Computed values

| compound | space group | functional | result |
|---|---|---|---|
| ScAlTa2O8 | P1 | r²SCAN | average bond length from Al to its 7 closest atoms 2.080 Å |
| La2Pt8Cu2AlGa3 | Pm | r²SCAN | average bond length from Al to its 7 closest atoms 2.591 Å; average bond length from Ga to its 7 closest atoms 2.616 Å |